DFT results

1. AlNb3(PO4)6 (R3), holes: r2SCAN with spin–orbit coupling (remark: The holes are so heavy that they may hop rather than move in bands, which the calculation assumes) Seebeck coefficient at 300 K (doping 1e+18 per cm³) 725 μV/K, Seebeck coefficient at 300 K (doping 1e+19 per cm³) 527 μV/K, Seebeck coefficient at 300 K (doping 1e+20 per cm³) 332 μV/K, Seebeck coefficient at 300 K (doping 1e+21 per cm³) 156 μV/K
2. Li2SnS3 (C2/c, #15), free carriers (electrons): HSE06 with spin–orbit coupling Seebeck coefficient at 300 K (doping 1e+18 per cm³) -509 μV/K, Seebeck coefficient at 300 K (doping 1e+19 per cm³) -314 μV/K, Seebeck coefficient at 300 K (doping 1e+20 per cm³) -147 μV/K, Seebeck coefficient at 300 K (doping 1e+21 per cm³) -59 μV/K
3. AgBiP2S6 (P-1), electrons: HSE06 with spin–orbit coupling Seebeck coefficient at 300 K (doping 1e+18 per cm³) -423 μV/K, Seebeck coefficient at 300 K (doping 1e+19 per cm³) -231 μV/K, Seebeck coefficient at 300 K (doping 1e+20 per cm³) -80 μV/K, Seebeck coefficient at 300 K (doping 1e+21 per cm³) -18 μV/K
4. Zn2VN3 (Cmc21, #36), hole carriers: r2SCAN with spin–orbit coupling Seebeck coefficient at 300 K (doping 1e+18 per cm³) 586 μV/K, Seebeck coefficient at 300 K (doping 1e+19 per cm³) 389 μV/K, Seebeck coefficient at 300 K (doping 1e+20 per cm³) 202 μV/K, Seebeck coefficient at 300 K (doping 1e+21 per cm³) 66 μV/K
5. NaClO4·2H2O (P-1, #2), hole carriers: r2SCAN with spin–orbit coupling (remark: The holes are so heavy that they may hop rather than move in bands, which the calculation assumes) Seebeck coefficient at 300 K (doping 1e+18 per cm³) 786 μV/K, Seebeck coefficient at 300 K (doping 1e+19 per cm³) 587 μV/K, Seebeck coefficient at 300 K (doping 1e+20 per cm³) 389 μV/K, Seebeck coefficient at 300 K (doping 1e+21 per cm³) 194 μV/K
6. SrTi(AsO4)2 (C2/m, #12), hole carriers: HSE06 with spin–orbit coupling Seebeck coefficient at 300 K (doping 1e+18 per cm³) 704 μV/K, Seebeck coefficient at 300 K (doping 1e+19 per cm³) 506 μV/K, Seebeck coefficient at 300 K (doping 1e+20 per cm³) 309 μV/K, Seebeck coefficient at 300 K (doping 1e+21 per cm³) 124 μV/K
7. Ca3MgO4 (Cmmm), electrons: HSE06 with spin–orbit coupling Seebeck coefficient at 300 K (doping 1e+18 per cm³) -462 μV/K, Seebeck coefficient at 300 K (doping 1e+19 per cm³) -271 μV/K, Seebeck coefficient at 300 K (doping 1e+20 per cm³) -121 μV/K, Seebeck coefficient at 300 K (doping 1e+21 per cm³) -45 μV/K
8. SrTeO3·H2O (P21/c, #14), free carriers (electrons): r2SCAN with spin–orbit coupling Seebeck coefficient at 300 K (doping 1e+18 per cm³) -586 μV/K, Seebeck coefficient at 300 K (doping 1e+19 per cm³) -388 μV/K, Seebeck coefficient at 300 K (doping 1e+20 per cm³) -202 μV/K, Seebeck coefficient at 300 K (doping 1e+21 per cm³) -74 μV/K